Calculated properties

Formula	Space group	Method	Result
AuPdNb₆	No. 200	DFT (r2SCAN)	interband contribution to ε_2 at 0.5 eV 131; interband contribution to ε_2 at 0.75 eV 98; interband contribution to ε_2 at 1 eV 67; interband contribution to ε_2 at 1.25 eV 51; interband contribution to ε_2 at 1.5 eV 46; interband contribution to ε_2 at 2 eV 33
PdSe₂S₄Br₂	No. 2	r2SCAN+rVV10	energy spacing of the two uppermost valence bands 0.04 eV
TiIrTe4	P2/m	r2SCAN+rVV10	ε_1 at 633 nm 7.6; ε_2 at 633 nm 15
AlAuNd	No. 62	DFT (r2SCAN)	nearest-neighbour Au–Al distance 2.66 Å; nearest-neighbour Nd–Au distance 3.11 Å